a Pca2_1 Hf0.5Zr0.5O2 (101) slab in vacuum (8 cation layers) (polar axis c, Hf and Zr in alternate planes, with 3 H2O taken up on each face per 37 Å² cell) was studied in LDA on r²SCAN+rVV10 geometries (remark: not checked against measurements; it may have no barrier to the lower form; sensitive to the arrangement of H; only metastable), where its vacuum level (VL) offset of the +P face with respect to the −P face equals -2.66 eV.

Within PBEsol on r²SCAN+rVV10 geometries, a Pca2_1 ZrO2 (111) slab in vacuum (3 cation layers) (polar axis c, with 4 × (O replaced by 2 F) on each face per 46 Å² cell) (remark: not checked against measurements; it may have no barrier to the lower form; only metastable) is found to have a vacuum level (VL) offset of the +P face with respect to the −P face of -0.47 eV.